First-principles data

[HISS] PtNi₂Al₃ intermetallic (Pmmm, No. 47), Ga incorporated on the Al sublattice (GaAl) (next to 6 Al, 6 Ni and 2 Pt), sublattice concentration 1/12: density of states within about 0.4 eV of the Fermi level = 0.279 states/eV per atom